gaseous FeBr(CO), name: bromo(carbonyl)iron / binary-encounter-Bethe (BEB) theory on G0W0 levels//ωB97X-D3(BJ) (remark: not checked against measurements) / maximum total electron-impact ionization cross section: 10.9 Å² / peak position of the electron-impact ionization cross section: 84 eV
gaseous Si(NEt2)(OMe)3, name: (diethylamino)trimethoxysilane / binary-encounter-Bethe (BEB) theory on G0W0 levels//ωB97X-D3(BJ) (remark: this method missed its lab check) / maximum total electron-impact ionization cross section: 31.3 Å²
gaseous SnMe(OMe), name: methoxo(methyl)tin / binary-encounter-Bethe (BEB) theory on Hartree-Fock orbitals with an ωB97M-V threshold (remark: this method missed its lab check) / maximum total electron-impact ionization cross section: 11.5 Å²
gaseous SbClBr, name: bromochloroantimony / binary-encounter-Bethe (BEB) theory on Hartree-Fock orbitals with an ωB97M-V threshold (remark: this method missed its lab check) / maximum total electron-impact ionization cross section: 11.5 Å²
gaseous PdH(hfac), name: (hexafluoroacetylacetonato)hydridopalladium / binary-encounter-Bethe (BEB) theory on Hartree-Fock orbitals with an ωB97M-V threshold (remark: not checked against measurements) / maximum total electron-impact ionization cross section: 19.9 Å² / peak position of the electron-impact ionization cross section: 108 eV
gaseous SbOBr2, name: dibromooxoantimony / binary-encounter-Bethe (BEB) theory on G0W0 levels//ωB97X-D3(BJ) (remark: this method missed its lab check) / maximum total electron-impact ionization cross section: 14.0 Å²
gaseous MoCpMe(CO), name: carbonyl(cyclopentadienyl)(methyl)molybdenum / binary-encounter-Bethe (BEB) theory on G0W0 levels//ωB97X-D3(BJ) (remark: not checked against measurements; a ground state's spin is unsure) / maximum total electron-impact ionization cross section: 25.1 Å² / peak position of the electron-impact ionization cross section: 72 eV
gaseous MoO2Cl(OMe), name: chloro(methoxo)dioxomolybdenum / binary-encounter-Bethe (BEB) theory on G0W0 levels//ωB97X-D3(BJ) (remark: not checked against measurements) / maximum total electron-impact ionization cross section: 14.9 Å² / peak position of the electron-impact ionization cross section: 86 eV
gaseous GaCl(AsH3), name: (arsine)chlorogallium / binary-encounter-Bethe (BEB) theory on Hartree-Fock orbitals with an ωB97M-V threshold (remark: this method missed its lab check) / maximum total electron-impact ionization cross section: 11.8 Å²
gaseous PbBr2, name: lead dibromide / binary-encounter-Bethe (BEB) theory on G0W0 levels//ωB97X-D3(BJ) (remark: this method missed its lab check; too low, as an outer core shell is left out) / maximum total electron-impact ionization cross section: 13.7 Å²
gaseous AsHMe, name: hydrido(methyl)arsenic / binary-encounter-Bethe (BEB) theory on G0W0 levels//ωB97X-D3(BJ) (remark: this method missed its lab check) / maximum total electron-impact ionization cross section: 8.02 Å²
gaseous GaCl(OMe), name: chloro(methoxo)gallium / binary-encounter-Bethe (BEB) theory on G0W0 levels//ωB97X-D3(BJ) (remark: this method missed its lab check) / maximum total electron-impact ionization cross section: 11.2 Å²
gaseous InF3(SMe2), name: (dimethyl sulfide)trifluoroindium / binary-encounter-Bethe (BEB) theory on G0W0 levels//ωB97X-D3(BJ) (remark: this method missed its lab check) / maximum total electron-impact ionization cross section: 16.5 Å²
gaseous SnOI2, name: diiodooxotin / binary-encounter-Bethe (BEB) theory on G0W0 levels//ωB97X-D3(BJ) (remark: this method missed its lab check) / maximum total electron-impact ionization cross section: 15.9 Å²
gaseous BBr3(SMe2), name: tribromo(dimethyl sulfide)boron / binary-encounter-Bethe (BEB) theory on G0W0 levels//ωB97X-D3(BJ) (remark: this method missed its lab check) / maximum total electron-impact ionization cross section: 25.3 Å²
gaseous AsPhCl2, name: dichloro(phenyl)arsine / binary-encounter-Bethe (BEB) theory on G0W0 levels//ωB97X-D3(BJ) (remark: this method missed its lab check) / maximum total electron-impact ionization cross section: 24.4 Å²
gaseous CoI(CO)2, name: dicarbonyliodocobalt / binary-encounter-Bethe (BEB) theory on G0W0 levels//ωB97X-D3(BJ) (remark: not checked against measurements) / maximum total electron-impact ionization cross section: 14.7 Å² / peak position of the electron-impact ionization cross section: 82 eV
gaseous SeO2Cl2, name: dichlorodioxoselenium / binary-encounter-Bethe (BEB) theory on G0W0 levels//ωB97X-D3(BJ) (remark: this method missed its lab check) / maximum total electron-impact ionization cross section: 12.2 Å²
gaseous AlFI2, name: fluorodiiodoaluminium / binary-encounter-Bethe (BEB) theory on Hartree-Fock orbitals with an ωB97M-V threshold (remark: this method missed its lab check) / maximum total electron-impact ionization cross section: 13.0 Å²
gaseous SiH3(vinyl), name: vinylsilane / binary-encounter-Bethe (BEB) theory on Hartree-Fock orbitals with an ωB97M-V threshold (remark: this method missed its lab check) / maximum total electron-impact ionization cross section: 8.97 Å²
gaseous In(tBu)3, name: tris(tert-butyl)indium / binary-encounter-Bethe (BEB) theory on G0W0 levels//ωB97X-D3(BJ) (remark: this method missed its lab check) / maximum total electron-impact ionization cross section: 41.4 Å²
gaseous SnMe3(NHtBu), name: (tert-butylamido)trimethyltin / binary-encounter-Bethe (BEB) theory on Hartree-Fock orbitals with an ωB97M-V threshold (remark: this method missed its lab check) / maximum total electron-impact ionization cross section: 25.7 Å²
gaseous c-C2H4O, name: ethylene oxide / binary-encounter-Bethe (BEB) theory on G0W0 levels//ωB97X-D3(BJ) (remark: this method missed its lab check) / maximum total electron-impact ionization cross section: 6.79 Å²
gaseous CrCl3, name: chromium trichloride / binary-encounter-Bethe (BEB) theory on G0W0 levels//ωB97X-D3(BJ) (remark: not checked against measurements) / maximum total electron-impact ionization cross section: 13.2 Å² / peak position of the electron-impact ionization cross section: 74 eV
gaseous ZrF, name: zirconium monofluoride / binary-encounter-Bethe (BEB) theory on G0W0 levels//ωB97X-D3(BJ) (remark: not checked against measurements; a ground state's spin is unsure) / maximum total electron-impact ionization cross section: 7.52 Å² / peak position of the electron-impact ionization cross section: 56 eV
gaseous InF3(py), name: trifluoro(pyridine)indium / binary-encounter-Bethe (BEB) theory on Hartree-Fock orbitals with an ωB97M-V threshold (remark: this method missed its lab check) / maximum total electron-impact ionization cross section: 16.5 Å²
gaseous Al(NH2)3, name: triamidoaluminium / binary-encounter-Bethe (BEB) theory on G0W0 levels//ωB97X-D3(BJ) (remark: this method missed its lab check) / maximum total electron-impact ionization cross section: 11.5 Å²
gaseous ClO2, name: chlorine dioxide / binary-encounter-Bethe (BEB) theory on G0W0 levels//ωB97X-D3(BJ) (remark: this method missed its lab check) / maximum total electron-impact ionization cross section: 5.88 Å²
gaseous ScCl2(NiPr2), name: dichloro(diisopropylamido)scandium / binary-encounter-Bethe (BEB) theory on Hartree-Fock orbitals with an ωB97M-V threshold (remark: not checked against measurements) / maximum total electron-impact ionization cross section: 26.6 Å² / peak position of the electron-impact ionization cross section: 75 eV
gaseous InHBr2, name: dibromohydridoindium / binary-encounter-Bethe (BEB) theory on G0W0 levels//ωB97X-D3(BJ) (remark: this method missed its lab check) / maximum total electron-impact ionization cross section: 13.0 Å²
gaseous SbOCl3, name: trichlorooxoantimony / binary-encounter-Bethe (BEB) theory on G0W0 levels//ωB97X-D3(BJ) (remark: this method missed its lab check) / maximum total electron-impact ionization cross section: 14.8 Å²
gaseous Hf(CF3)(OMe)3, name: trimethoxo(trifluoromethyl)hafnium / binary-encounter-Bethe (BEB) theory on G0W0 levels//ωB97X-D3(BJ) (remark: not checked against measurements) / maximum total electron-impact ionization cross section: 23.7 Å² / peak position of the electron-impact ionization cross section: 90 eV